Crystal	Space group	System	Functional	Lowest ω<sub>opt</sub>(Γ) (< 0 if imaginary) [cm^-1]
YRuSi	P4/nmm	-	PBEsol	130.8
Pb<sub>5</sub>SnS<sub>4</sub>Se<sub>2</sub>	P-3m1	under biaxial strain of +2.4% in the (11-20) plane	PBEsol	-48.93